r2SCAN+SOC + Boltzmann transport with a constant mean free path run on La3RuI3 (space group P2_1/m, monoclinic), r²SCAN geometry, b < a < c setting (remark: not checked against measurements; without dispersion, so weakly bound layers or chains may lie too far apart; its Fermi surface is small, so slight doping could change this greatly; it has a gap, or nearly one, in some functional, so may be no metal) finished: transverse orbital magnetoresistance ratio averaged over three axes for field times mean free path of 100 T nm = 6.6 %, transverse orbital magnetoresistance ratio averaged over three axes for field times mean free path of 1000 T nm = 130 %, three-axis-averaged longitudinal orbital magnetoresistance at Bλ = 100 T·nm = 4.0 %, three-axis-averaged longitudinal orbital magnetoresistance at Bλ = 1000 T·nm = 32 %
PBEsol + Boltzmann transport with a constant mean free path run on AlB2-type tantalum diboride (space group P6/mmm, hexagonal), r2SCAN lattice parameters and atomic positions (remark: not checked against measurements) finished: transverse orbital magnetoresistance ratio averaged over three axes for field times mean free path of 100 T nm = 1.1 %, transverse orbital magnetoresistance ratio averaged over three axes for field times mean free path of 1000 T nm = 25 %, three-axis-averaged longitudinal orbital magnetoresistance at Bλ = 100 T·nm = 0.47 %, three-axis-averaged longitudinal orbital magnetoresistance at Bλ = 1000 T·nm = 13 %
r2SCAN + Boltzmann transport with a constant mean free path run on Sc3As2 (space group Pnma, orthorhombic), r²SCAN geometry, b < a < c setting (remark: not checked against measurements) finished: transverse orbital magnetoresistance ratio averaged over three axes for field times mean free path of 100 T nm = 1.3 %, transverse orbital magnetoresistance ratio averaged over three axes for field times mean free path of 1000 T nm = 46 %, three-axis-averaged longitudinal orbital magnetoresistance at Bλ = 100 T·nm = 0.47 %, three-axis-averaged longitudinal orbital magnetoresistance at Bλ = 1000 T·nm = 15 %
HSE06 + Boltzmann transport with a constant mean free path run on LiCa2Ge3 (space group Pnnm), r2SCAN structure, axes c < a < b (remark: not checked against measurements) finished: transverse orbital magnetoresistance ratio averaged over three axes for field times mean free path of 100 T nm = 1.1 %, transverse orbital magnetoresistance ratio averaged over three axes for field times mean free path of 1000 T nm = 57 %, three-axis-averaged longitudinal orbital magnetoresistance at Bλ = 100 T·nm = 0.53 %, three-axis-averaged longitudinal orbital magnetoresistance at Bλ = 1000 T·nm = 17 %
PBEsol + Boltzmann transport with a constant mean free path run on Li7Pb2 (space group P-3m1, trigonal), r2SCAN lattice parameters and atomic positions (remark: not checked against measurements) finished: transverse orbital magnetoresistance ratio averaged over three axes for field times mean free path of 100 T nm = 1.7 %, transverse orbital magnetoresistance ratio averaged over three axes for field times mean free path of 1000 T nm = 49 %, three-axis-averaged longitudinal orbital magnetoresistance at Bλ = 100 T·nm = 0.60 %, three-axis-averaged longitudinal orbital magnetoresistance at Bλ = 1000 T·nm = 11 %
r2SCAN+SOC + Boltzmann transport with a constant mean free path run on CaHg2 (space group P6/mmm, hexagonal), r2SCAN lattice parameters and atomic positions (remark: not checked against measurements) finished: transverse orbital magnetoresistance ratio averaged over three axes for field times mean free path of 100 T nm = 1.3 %, transverse orbital magnetoresistance ratio averaged over three axes for field times mean free path of 1000 T nm = 30 %, three-axis-averaged longitudinal orbital magnetoresistance at Bλ = 100 T·nm = 0.44 %, three-axis-averaged longitudinal orbital magnetoresistance at Bλ = 1000 T·nm = 10 %
r2SCAN + Boltzmann transport with a constant mean free path run on LaPdSn2 (space group Cmcm, orthorhombic), r2SCAN-optimized geometry with lattice parameters a < c < b (remark: not checked against measurements) finished: transverse orbital magnetoresistance ratio averaged over three axes for field times mean free path of 100 T nm = 2.3 %, transverse orbital magnetoresistance ratio averaged over three axes for field times mean free path of 1000 T nm = 58 %, three-axis-averaged longitudinal orbital magnetoresistance at Bλ = 100 T·nm = 1.0 %, three-axis-averaged longitudinal orbital magnetoresistance at Bλ = 1000 T·nm = 20 %
r2SCAN + Boltzmann transport with a constant mean free path run on ZrPdGe (space group Pnma, orthorhombic), r²SCAN geometry, b < a < c setting (remark: not checked against measurements; its Fermi surface is small, so slight doping could change this greatly) finished: transverse orbital magnetoresistance ratio averaged over three axes for field times mean free path of 100 T nm = 5.2 %, transverse orbital magnetoresistance ratio averaged over three axes for field times mean free path of 1000 T nm = 180 %, three-axis-averaged longitudinal orbital magnetoresistance at Bλ = 100 T·nm = 0.88 %, three-axis-averaged longitudinal orbital magnetoresistance at Bλ = 1000 T·nm = 15 %
LAK + Boltzmann transport with a constant mean free path run on Hf3Cu4Si2 (space group P-62m, hexagonal), r2SCAN lattice parameters and atomic positions (remark: not checked against measurements) finished: transverse orbital magnetoresistance ratio averaged over three axes for field times mean free path of 100 T nm = 2.3 %, transverse orbital magnetoresistance ratio averaged over three axes for field times mean free path of 1000 T nm = 56 %, three-axis-averaged longitudinal orbital magnetoresistance at Bλ = 100 T·nm = 0.76 %, three-axis-averaged longitudinal orbital magnetoresistance at Bλ = 1000 T·nm = 14 %
HSE06 + Boltzmann transport with a constant mean free path run on NbPd2 (space group Immm, orthorhombic), crystal structure from r²SCAN, cell edges a, b, c in order of increasing length (remark: not checked against measurements) finished: transverse orbital magnetoresistance ratio averaged over three axes for field times mean free path of 100 T nm = 0.46 %, transverse orbital magnetoresistance ratio averaged over three axes for field times mean free path of 1000 T nm = 16 %, three-axis-averaged longitudinal orbital magnetoresistance at Bλ = 100 T·nm = 0.38 %, three-axis-averaged longitudinal orbital magnetoresistance at Bλ = 1000 T·nm = 11 %
HSE06 + Boltzmann transport with a constant mean free path run on ScRh3B (space group Pm-3m), r2SCAN structure (remark: not checked against measurements) finished: transverse orbital magnetoresistance ratio averaged over three axes for field times mean free path of 100 T nm = 0.99 %, transverse orbital magnetoresistance ratio averaged over three axes for field times mean free path of 1000 T nm = 24 %, three-axis-averaged longitudinal orbital magnetoresistance at Bλ = 100 T·nm = 0.92 %, three-axis-averaged longitudinal orbital magnetoresistance at Bλ = 1000 T·nm = 23 %
r2SCAN + Boltzmann transport with a constant mean free path run on LiRhIn2 (space group Fm-3m), r2SCAN structure (remark: not checked against measurements) finished: transverse orbital magnetoresistance ratio averaged over three axes for field times mean free path of 100 T nm = 0.49 %, transverse orbital magnetoresistance ratio averaged over three axes for field times mean free path of 1000 T nm = 16 %, three-axis-averaged longitudinal orbital magnetoresistance at Bλ = 100 T·nm = 0.27 %, three-axis-averaged longitudinal orbital magnetoresistance at Bλ = 1000 T·nm = 10 %
r2SCAN + Boltzmann transport with a constant mean free path run on lanthanum nickel carbide (space group Amm2, orthorhombic), crystal structure from r²SCAN, cell edges a, b, c in order of increasing length (remark: not checked against measurements) finished: transverse orbital magnetoresistance ratio averaged over three axes for field times mean free path of 100 T nm = 0.39 %, transverse orbital magnetoresistance ratio averaged over three axes for field times mean free path of 1000 T nm = 23 %, three-axis-averaged longitudinal orbital magnetoresistance at Bλ = 100 T·nm = 0.27 %, three-axis-averaged longitudinal orbital magnetoresistance at Bλ = 1000 T·nm = 15 %
r2SCAN + Boltzmann transport with a constant mean free path run on Zr2Au2In (space group P4/mbm), r2SCAN structure (remark: not checked against measurements) finished: transverse orbital magnetoresistance ratio averaged over three axes for field times mean free path of 100 T nm = 1.5 %, transverse orbital magnetoresistance ratio averaged over three axes for field times mean free path of 1000 T nm = 40 %, three-axis-averaged longitudinal orbital magnetoresistance at Bλ = 100 T·nm = 0.59 %, three-axis-averaged longitudinal orbital magnetoresistance at Bλ = 1000 T·nm = 12 %
PBEsol + Boltzmann transport with a constant mean free path run on PdAsS (space group P2_13, cubic), r2SCAN lattice parameters and atomic positions (remark: not checked against measurements) finished: transverse orbital magnetoresistance ratio averaged over three axes for field times mean free path of 100 T nm = 2.1 %, transverse orbital magnetoresistance ratio averaged over three axes for field times mean free path of 1000 T nm = 57 %, three-axis-averaged longitudinal orbital magnetoresistance at Bλ = 100 T·nm = 0.70 %, three-axis-averaged longitudinal orbital magnetoresistance at Bλ = 1000 T·nm = 14 %
r2SCAN+SOC + Boltzmann transport with a constant mean free path run on LaPdTl (space group P-62m, hexagonal), r2SCAN lattice parameters and atomic positions (remark: not checked against measurements) finished: transverse orbital magnetoresistance ratio averaged over three axes for field times mean free path of 100 T nm = 2.7 %, transverse orbital magnetoresistance ratio averaged over three axes for field times mean free path of 1000 T nm = 60 %, three-axis-averaged longitudinal orbital magnetoresistance at Bλ = 100 T·nm = 1.2 %, three-axis-averaged longitudinal orbital magnetoresistance at Bλ = 1000 T·nm = 21 %
r2SCAN+SOC + Boltzmann transport with a constant mean free path run on Cu2Cd Laves phase (space group P6_3/mmc, hexagonal), r2SCAN lattice parameters and atomic positions (remark: not checked against measurements) finished: transverse orbital magnetoresistance ratio averaged over three axes for field times mean free path of 100 T nm = 4.7 %, transverse orbital magnetoresistance ratio averaged over three axes for field times mean free path of 1000 T nm = 76 %, three-axis-averaged longitudinal orbital magnetoresistance at Bλ = 100 T·nm = 2.4 %, three-axis-averaged longitudinal orbital magnetoresistance at Bλ = 1000 T·nm = 32 %
r2SCAN+SOC + Boltzmann transport with a constant mean free path run on Mg2Tl (space group P-62m, hexagonal), r2SCAN lattice parameters and atomic positions (remark: not checked against measurements) finished: transverse orbital magnetoresistance ratio averaged over three axes for field times mean free path of 100 T nm = 2.1 %, transverse orbital magnetoresistance ratio averaged over three axes for field times mean free path of 1000 T nm = 50 %, three-axis-averaged longitudinal orbital magnetoresistance at Bλ = 100 T·nm = 0.64 %, three-axis-averaged longitudinal orbital magnetoresistance at Bλ = 1000 T·nm = 14 %
HSE06 + Boltzmann transport with a constant mean free path run on BaGa2H2 (space group P-3m1, trigonal), r2SCAN lattice parameters and atomic positions (remark: not checked against measurements; its Fermi surface is small, so slight doping could change this greatly) finished: transverse orbital magnetoresistance ratio averaged over three axes for field times mean free path of 100 T nm = 4.5 %, transverse orbital magnetoresistance ratio averaged over three axes for field times mean free path of 1000 T nm = 230 %, three-axis-averaged longitudinal orbital magnetoresistance at Bλ = 100 T·nm = 1.1 %, three-axis-averaged longitudinal orbital magnetoresistance at Bλ = 1000 T·nm = 23 %
r2SCAN+SOC + Boltzmann transport with a constant mean free path run on Li2MgTl (space group Fm-3m, cubic), r2SCAN lattice parameters and atomic positions (remark: not checked against measurements) finished: transverse orbital magnetoresistance ratio averaged over three axes for field times mean free path of 100 T nm = 0.51 %, transverse orbital magnetoresistance ratio averaged over three axes for field times mean free path of 1000 T nm = 27 %, three-axis-averaged longitudinal orbital magnetoresistance at Bλ = 100 T·nm = 0.30 %, three-axis-averaged longitudinal orbital magnetoresistance at Bλ = 1000 T·nm = 15 %
r2SCAN + Boltzmann transport with a constant mean free path run on L21 YPd2In, r2SCAN lattice parameters and atomic positions (remark: not checked against measurements; the lattice has imaginary phonons at 295 K in one or more functionals) finished: transverse orbital magnetoresistance ratio averaged over three axes for field times mean free path of 100 T nm = 1.2 %, transverse orbital magnetoresistance ratio averaged over three axes for field times mean free path of 1000 T nm = 34 %, three-axis-averaged longitudinal orbital magnetoresistance at Bλ = 100 T·nm = 0.53 %, three-axis-averaged longitudinal orbital magnetoresistance at Bλ = 1000 T·nm = 12 %
LAK + Boltzmann transport with a constant mean free path run on NbAu2 (space group P6/mmm), r2SCAN structure (remark: not checked against measurements; the lattice has imaginary phonons at 295 K in one or more functionals) finished: transverse orbital magnetoresistance ratio averaged over three axes for field times mean free path of 100 T nm = 0.76 %, transverse orbital magnetoresistance ratio averaged over three axes for field times mean free path of 1000 T nm = 32 %, three-axis-averaged longitudinal orbital magnetoresistance at Bλ = 100 T·nm = 0.14 %, three-axis-averaged longitudinal orbital magnetoresistance at Bλ = 1000 T·nm = 2.5 %
r2SCAN + Boltzmann transport with a constant mean free path run on Heusler Ni2HfAl (space group Fm-3m, cubic), r2SCAN lattice parameters and atomic positions (remark: not checked against measurements) finished: transverse orbital magnetoresistance ratio averaged over three axes for field times mean free path of 100 T nm = 1.2 %, transverse orbital magnetoresistance ratio averaged over three axes for field times mean free path of 1000 T nm = 38 %, three-axis-averaged longitudinal orbital magnetoresistance at Bλ = 100 T·nm = 0.67 %, three-axis-averaged longitudinal orbital magnetoresistance at Bλ = 1000 T·nm = 10 %
r2SCAN + Boltzmann transport with a constant mean free path run on CaPtP (space group Pmc2_1, orthorhombic), r2SCAN-optimized geometry with lattice parameters a < c < b (remark: not checked against measurements; its Fermi surface is small, so slight doping could change this greatly; it has a gap, or nearly one, in some functional, so may be no metal) finished: transverse orbital magnetoresistance ratio averaged over three axes for field times mean free path of 100 T nm = 2.6 %, transverse orbital magnetoresistance ratio averaged over three axes for field times mean free path of 1000 T nm = 180 %, three-axis-averaged longitudinal orbital magnetoresistance at Bλ = 100 T·nm = 0.034 %, three-axis-averaged longitudinal orbital magnetoresistance at Bλ = 1000 T·nm = 0.48 %